D024 TiPt3, Cd atom occupying a Pt lattice site (Cd_Pt) (site 2 of 2), Cd doping level: 2.78% by r²SCAN => lattice constant a 5.555 Å, lattice constant c 9.084 Å, mean distance from the doped site to its 12 nearest neighbours 2.821 Å, change in volume per atom 0.570 %
Y4SiSb2 (space group I-42d), Lu substituting for Y, 1 in 16 by r²SCAN => lattice constant a 8.961 Å, lattice constant c 9.260 Å, mean distance from the doped site to its 9 nearest neighbours 3.250 Å, change in volume per atom -0.462 %